Task: estimate the r2SCAN+rVV10 result for Pca21 ZrO2(210) on P63/mmc Ti(0001) (remark: this method missed its lab check).
Answer: out-of-plane static dielectric constant of the film 22.8

Task: estimate the r2SCAN+rVV10 result for a barium fluoride (111) (Fm-3m)/zirconium nitride (100) (Fm-3m) stack (remark: this method missed its lab check).
Answer: out-of-plane static dielectric constant of the film 7.49

Q: What does r2SCAN+rVV10 give for a gallium oxide (0001) (R-3c)/silver (111) (Fm-3m) stack (remark: this method missed its lab check)?
A: The out-of-plane static dielectric constant of the film is 17.8.

Q: What does r2SCAN+rVV10 give for a lanthanum disilicate (001) (P21/c)/iron (100) (Im-3m) stack (remark: this method missed its lab check)?
A: The out-of-plane static dielectric constant of the film is 10.7.

Q: What does r2SCAN+rVV10 give for a lanthanum oxychloride (001) (P4/nmm)/iron (100) (Im-3m) stack (remark: this method missed its lab check)?
A: The out-of-plane static dielectric constant of the film is 10.5.

Q: What does r2SCAN+rVV10 give for a lanthanum oxyfluoride (001) (P4/nmm)/ruthenium aluminide (100) (Pm-3m) stack (remark: this method missed its lab check)?
A: The out-of-plane static dielectric constant of the film is 10.7.

Q: What does r2SCAN+rVV10 give for a zirconia (100) (Pca21)/tungsten (100) (Im-3m) stack (remark: this method missed its lab check)?
A: The out-of-plane static dielectric constant of the film is 20.9.

Q: What does r2SCAN+rVV10 give for a magnesium aluminate (100) (Fd-3m)/gold (100) (Fm-3m) stack (remark: this method missed its lab check)?
A: The out-of-plane static dielectric constant of the film is 7.97.

Task: estimate the r2SCAN+rVV10 result for a lanthanum oxide (0001) (P-3m1)/tungsten disilicide (110) (I4/mmm) stack (remark: this method missed its lab check).
Answer: out-of-plane static dielectric constant of the film 25.3

Task: estimate the r2SCAN+rVV10 result for P42/mnm MgF2(110) on graphene (remark: this method missed its lab check).
Answer: out-of-plane static dielectric constant of the film 5.39

Task: estimate the r2SCAN+rVV10 result for a magnesium fluoride (100) (P42/mnm)/silver (100) (Fm-3m) stack (remark: this method missed its lab check).
Answer: out-of-plane static dielectric constant of the film 5.38

Task: estimate the r2SCAN+rVV10 result for P4/nmm LaOCl(001) on Fm-3m Ag(100) (remark: this method missed its lab check).
Answer: out-of-plane static dielectric constant of the film 10.6

Task: estimate the r2SCAN+rVV10 result for an yttrium oxyfluoride (0001) (R-3m)/hafnium nitride (100) (Fm-3m) stack (remark: this method missed its lab check).
Answer: out-of-plane static dielectric constant of the film 11.3

Q: What does r2SCAN+rVV10 give for a lanthanum scandate (100) (Pnma)/SRO (100) (Pnma) stack (remark: this method missed its lab check)?
A: The out-of-plane static dielectric constant of the film is 27.8.

Q: What does r2SCAN+rVV10 give for an alumina (100) (C2/m)/nickel monoaluminide (110) (Pm-3m) stack (remark: this method missed its lab check)?
A: The out-of-plane static dielectric constant of the film is 8.12.

Q: What does r2SCAN+rVV10 give for a lutetium oxide (110) (Ia-3)/nickel monoaluminide (110) (Pm-3m) stack (remark: this method missed its lab check)?
A: The out-of-plane static dielectric constant of the film is 12.4.